Calculated properties

We ran r2SCAN+rVV10 on aluminum ad-atom on a single freestanding sheet of 2H-phase WS2 (remark: a shallow level, mostly set by the cell's size; depends on the cell's size; such values missed their lab check) and found that its (+/0) level relative to the valence band maximum is 1.52 eV, its donor ionization energy (+/0) is 0.45 eV and its (+1/0) charge transition level relative to the vacuum level is -4.43 eV.
We ran DD-r2SCAN on Tc on the Si site (Tc_Si) in 4H-silicon carbide (energetically preferred configuration in each charge state) (remark: not checked against measurements) and found that its (+/0) level relative to the valence band maximum is 1.85 eV, its pressure dependence of the (+1/0) level above EV, d(ET − EV)/dP is 6 meV/GPa and its ∂(E_CBM − ε(+1/0))/∂P is -3 meV/GPa.
We ran DD-RSH-CAM on a B interstitial (B_i) in 2H-molybdenum ditelluride (space group No. 194) (remark: a lower state may be missing; a charge may not be stable; this method missed its lab check) and found that its (+/0) level relative to the valence band maximum is 0.54 eV, its donor ionization energy (+/0) is 0.60 eV, its acceptor ionization energy (0/-) is 0.74 eV and its (0/-) level's depth below the conduction band minimum is 0.40 eV.
When Gd on the Si site (Gd_Si) in β-silicon nitride (space group No. 176) is calculated with HSE06 (remark: the host's gap may be too narrow; not checked against measurements; 4f levels left out), the acceptor ionization energy (0/-) is 1.13 eV and the (0/-) level's depth below the conduction band minimum is 4.64 eV.
When an extra Zn atom in porous OSG (SiCOH) with CH3:Si = 2:3 (averaged over cells with only the lowest-energy site of each counted) is calculated with r2SCAN (remark: not checked against measurements; the glass is a bond-switching model), the (2+/+) level relative to the valence band maximum is 1.95 eV and the (+/0) level relative to the valence band maximum is 2.04 eV.
When interstitial Mo in InAl7N8 (space group Cm) (an ordered alloy) is calculated with DD-RSH-CAM (remark: a lower state may be missing; less sure for a partly filled d or f shell; this method missed its lab check), the (+/0) level relative to the valence band maximum is 4.70 eV and the donor ionization energy (+/0) is 0.53 eV.
We ran rev-vdW-DF2 on Hf-substitutional Ti in freestanding ML 1T-HfS2 (remark: such values missed their lab check) and found that its (-/2-) level relative to the valence band maximum is 1.77 eV, its (-/2-) level's depth below the conduction band minimum is -0.54 eV and its (-1/-2) charge transition level relative to the vacuum level is -4.75 eV.
We ran HSE06 on a vacancy of As beside a vacancy of As in free-standing monolayer arsenene (buckled honeycomb) (remark: a lower state was found; such values missed their lab check) and found that its acceptor ionization energy (0/-) is 1.98 eV, its (0/-) level's depth below the conduction band minimum is 0.29 eV and its (0/-1) charge transition level relative to the vacuum level is -3.87 eV.
We ran HSE06 on Fe on the Hf site (Fe_Hf) in monoclinic hafnium oxide (energetically preferred configuration in each charge state) (remark: the spin is unsure; not checked against measurements) and found that its acceptor ionization energy (0/-) is 0.71 eV, its pressure dependence of the (0/-1) level above EV, d(ET − EV)/dP is 7 meV/GPa and its ∂(E_CBM − ε(0/-1))/∂P is -7 meV/GPa.
When Si on the O site (Si_O) in ordered Hf0.5Zr0.5O2 (space group No. 65) (at the 4g position coordinated by 1 Hf and 2 Zr atoms, mean bond length 2.10 Å) is calculated with r2SCAN with HSE06 band edges (remark: a charge may not be stable; the host's gap may be too narrow; the carriers probably lie mostly on the host's atoms), the (2-/3-) level relative to the valence band maximum is 4.55 eV, the (2-/3-) level's depth below the conduction band minimum is 0.75 eV, the (3-/4-) level relative to the valence band maximum is 4.73 eV and the (3-/4-) level's depth below the conduction band minimum is 0.57 eV.
When W on the In site (W_In) in IGZO (space group No. 10) (ordered cations, ground-state configuration in each charge state) is calculated with DD-r2SCAN (remark: not checked against measurements), the (2+/+) level relative to the valence band maximum is 3.02 eV, the pressure dependence of the (+2/+1) level above EV, d(ET − EV)/dP is -18 meV/GPa and the ∂(E_CBM − ε(+2/+1))/∂P is 41 meV/GPa.
We ran r2SCAN with HSE06 band edges on an Ar interstitial (Ar_i) in zirconia (space group No. 29) (remark: the carriers may be the host's own; a lower state may be missing; a charge may not be stable; the host's gap may be too narrow; the carriers probably lie mostly on the host's atoms) and found that its acceptor ionization energy (0/-) is 4.56 eV, its (0/-) level's depth below the conduction band minimum is 0.94 eV, its (-/2-) level relative to the valence band maximum is 4.79 eV and its (-/2-) level's depth below the conduction band minimum is 0.71 eV.
We ran DD-RSH-CAM on a Ta interstitial (Ta_i) in wurtzite aluminum nitride (space group No. 186) (remark: a lower state may be missing; spin-orbit coupling matters here, and is left out; less sure for a partly filled d or f shell; this method missed its lab check) and found that its acceptor ionization energy (0/-) is 5.49 eV and its (0/-) level's depth below the conduction band minimum is 0.91 eV.
We ran r2SCAN+rVV10 on Hf-substitutional Ti in freestanding ML 1T-HfSe2 (remark: the carrier is lower when delocalised; such values missed their lab check) and found that its (2+/0) level relative to the valence band maximum is -0.80 eV, its (2+/0) level's depth below the conduction band minimum is 1.75 eV and its (+2/0) charge transition level relative to the vacuum level is -6.69 eV.
We ran DD-RSH-CAM on a Si interstitial (Si_i) in AsGeSe (space group No. 52) (remark: a lower state may be missing; this method missed its lab check) and found that its (2+/+) level relative to the valence band maximum is 0.82 eV and its (2+/+) level's depth below the conduction band minimum is 1.66 eV.
We ran DD-RSH-CAM on interstitial Ru in zinc-blende ZnSe (space group F-43m) (remark: a lower state may be missing; less sure for a partly filled d or f shell; this method missed its lab check) and found that its (2+/+) level relative to the valence band maximum is 1.11 eV, its (2+/+) level's depth below the conduction band minimum is 1.97 eV, its (+/0) level relative to the valence band maximum is 1.88 eV and its donor ionization energy (+/0) is 1.20 eV.
We ran r2SCAN+rVV10 on the O-adatom defect on free-standing monolayer GeS in the puckered phase (remark: the carrier is lower when delocalised; the same atoms are lower as another defect; one charge is never the lowest in HSE06 (negative U); an unsure charge correction; such values missed their lab check) and found that its (2+/+) level relative to the valence band maximum is -0.53 eV, its (2+/+) level's depth below the conduction band minimum is 2.51 eV and its (+2/+1) charge transition level relative to the vacuum level is -5.86 eV.
When P on the O site (P_O) in zeta-niobium pentoxide (4e site, 2-fold Nb coordination, ⟨d⟩ = 1.93 Å) is calculated with DD-RSH-CAM (remark: a charge may not be stable; this method missed its lab check), the (4+/-) level relative to the valence band maximum is 4.07 eV and the (4+/-) level's depth below the conduction band minimum is 0.90 eV.
We ran HSE06 on a Ru interstitial (Ru_i) in ZB gallium arsenide (energetically preferred configuration in each charge state) and found that its (+/0) level relative to the valence band maximum is 0.59 eV, its pressure dependence of the (+1/0) level above EV, d(ET − EV)/dP is 13 meV/GPa and its ∂(E_CBM − ε(+1/0))/∂P is 104 meV/GPa.
When an interstitial Mo atom in amorphous SiOC with 9% C and no H (averaged over cells with only the lowest-energy site of each counted) is calculated with r2SCAN (remark: not checked against measurements; the glass is a bond-switching model), the (2+/+) level relative to the valence band maximum is 1.55 eV and the (+/0) level relative to the valence band maximum is 2.27 eV.
We ran HSE06 on interstitial Fe in zinc-blende GaP (space group F-43m) (remark: a lower state may be missing; less sure for a partly filled d or f shell; this method missed its lab check) and found that its (2+/+) level relative to the valence band maximum is 0.41 eV, its (2+/+) level's depth below the conduction band minimum is 1.85 eV, its (+/0) level relative to the valence band maximum is 1.76 eV and its donor ionization energy (+/0) is 0.50 eV.
We ran r2SCAN with HSE06 band edges on As on the Zr site (As_Zr) in ordered PbZr0.5Ti0.5O3 (space group No. 160) (remark: the host's gap is unsure; this method missed its lab check) and found that its (+/-) level relative to the valence band maximum is 2.12 eV and its (+/-) level's depth below the conduction band minimum is 1.76 eV.
We ran r2SCAN with HSE06 band edges on an As interstitial (As_i) in fluorite calcium fluoride (remark: a lower state may be missing; a charge may not be stable; the host's gap may be too narrow) and found that its (+/0) level relative to the valence band maximum is 6.02 eV, its donor ionization energy (+/0) is 3.42 eV, its acceptor ionization energy (0/-) is 6.06 eV and its (0/-) level's depth below the conduction band minimum is 3.39 eV.
When H on the O site (H_O) in romarchite (tin monoxide) is calculated with DD-RSH-CAM + a hydrogenic model with r2SCAN's band mass (remark: an unsure finite-size correction; the host's gap may be too wide; this method missed its lab check), the (+/0) level relative to the valence band maximum is 0.49 eV and the donor ionization energy (+/0) is 0.01 eV.
When an O vacancy defect (v_O) in α-alumina (M_tot = 0 μ_B at q = +2, M_tot = 1 μ_B at q = +1) is calculated with DD-r2SCAN, the (2+/+) level relative to the valence band maximum is 4.54 eV and the (2+/+) level's depth below the conduction band minimum is 5.61 eV.
We ran r2SCAN+rVV10 on interstitial N inside the layer in free-standing monolayer WSi2N4 (remark: the same atoms are lower as another defect; such values missed their lab check) and found that its (+/0) level relative to the valence band maximum is -0.13 eV, its donor ionization energy (+/0) is 2.37 eV, its (+1/0) charge transition level relative to the vacuum level is -5.35 eV, its acceptor ionization energy (0/-) is 0.83 eV, its (0/-) level's depth below the conduction band minimum is 1.41 eV and its (0/-1) charge transition level relative to the vacuum level is -4.38 eV.
When an extra In atom in porous organosilicate glass (SiCOH) with two methyl groups to three Si (mean over cells' lowest sites) is calculated with r2SCAN (remark: not checked against measurements; the glass is a bond-switching model; inside a band), the (2+/+) level relative to the valence band maximum is -0.57 eV.
When Pt-substitutional Ag in freestanding ML 1T-PtSe2 is calculated with dielectric-dependent range-separated hybrid r2SCAN (remark: such values missed their lab check), the (+/0) level relative to the valence band maximum is 0.43 eV, the donor ionization energy (+/0) is 2.05 eV, the (+1/0) charge transition level relative to the vacuum level is -6.02 eV, the acceptor ionization energy (0/-) is 1.48 eV, the (0/-) level's depth below the conduction band minimum is 0.99 eV and the (0/-1) charge transition level relative to the vacuum level is -4.96 eV.
When Co on the Ge site (Co_Ge) in rutile germanium dioxide (space group No. 136) (energetically preferred configuration in each charge state) is calculated with DD-r2SCAN (remark: not checked against measurements), the (-/2-) level relative to the valence band maximum is 3.73 eV, the pressure dependence of the (-1/-2) level above EV, d(ET − EV)/dP is 42 meV/GPa and the ∂(E_CBM − ε(-1/-2))/∂P is 10 meV/GPa.
When Ta on Al's site in YAl3N4 (space group Cm) (an ordered alloy, on the 2a site with 4 N neighbours at a mean 1.95 Å) is calculated with G0W0@r2SCAN + r2SCAN relaxation energies (remark: spin-orbit coupling matters here, and is left out; less sure for a partly filled d or f shell; the host's gap may be too narrow; not converged with the cell's size; not checked against measurements), the (2+/+) level relative to the valence band maximum is 2.97 eV and the (+/0) level relative to the valence band maximum is 3.43 eV.
When N on O's site in YAG (Y3Al5O12) (space group Ia-3d) is calculated with HSE06 (remark: the host's gap may be too narrow; not checked against measurements), the (4+/2+) level relative to the valence band maximum is 1.62 eV, the (4+/2+) level's depth below the conduction band minimum is 4.67 eV, the (2+/0) level relative to the valence band maximum is 1.67 eV, the (2+/0) level's depth below the conduction band minimum is 4.62 eV, the acceptor ionization energy (0/-) is 2.74 eV and the (0/-) level's depth below the conduction band minimum is 3.56 eV.
When Au on In's site in zinc-blende InAs (space group F-43m) is calculated with r2SCAN+rVV10 with HSE06 band edges (remark: spin-orbit coupling matters here, and is left out; a charge may not be stable; less sure for a partly filled d or f shell; this method missed its lab check), the acceptor ionization energy (0/-) is 0.35 eV and the (0/-) level's depth below the conduction band minimum is 0.07 eV.